optB88-vdW//rev-vdW-DF2 gives the dissociation of adsorbed CH3OH to adsorbed CH3 and OH on the Rh(211) surface with CO preadsorbed at a coverage of 9.4 nm⁻² (slab area 1.07 × 10⁻¹⁴ cm² per cell) (remark: the same calculation in rev-vdW-DF2 missed its lab check on clean surfaces' barriers) an activation barrier from the adsorbed reactant of 2.01 eV, an energy of the transition state relative to the gas-phase reactant of 1.27 eV and an energy of the transition state less that on the clean surface, both relative to the gas of 0.79 eV.